Computed values

crystal  space group  system  functional  remark  result
Hf₄ZrS₉Se  P3m1  -  SCAN  -  hole mass (harmonic mean over directions) 0.320 m_e
MnFeNi₄Ga₂  P4/mmm  ε_[001] = +3%, uniaxial  PBEsol+DMFT  -  largest lasting moment of a d shell in the paramagnet 3.486 μB; largest instantaneous moment of a d shell 3.647 μB
RbYBiH  R3m  lattice fixed to that of RbInBiH  DFT-PBEsol  doubtful  mean electron effective mass 1.91 electron masses
Cs2RuCl5Br  I4mm  -  MS-PBEl  doubtful: it includes the strain energy of another functional's geometry  formation energy -1.2 eV per atom
MgCdZn₄Se₆  Cm  -  DFT-r2SCAN  -  calculated band gap 1.9 eV
Au₂Mo₂O₇  P1̄  -  DFT-PBEsol  doubtful  mean electron effective mass 1.12 electron masses
CsTiS₂  R3m  -  DFT-PBEsol  -  bulk modulus 53 GPa
CoAg  P4/nmm  -  DFT (LDA)  -  lowest optical phonon at the zone centre (negative if imaginary) 96.49 cm⁻¹
Y₆IrO₁₂  R3̄  ε_[0001] = +4.5%, uniaxial  DFT-PBEsol  -  net magnetic moment 0.2 μB per atom
SrLaVO₄  Cmcm  -  BLYP  -  net magnetic moment 0.3 μB per atom
Cu₅Co₇  P3m1  -  DFT-HSE06  -  net magnetic moment 1.1 μB per atom
TlC4O2F2  P-1  +0.75% uniaxial strain along [010]  DFT-PBEsol  -  calculated band gap 2.9 eV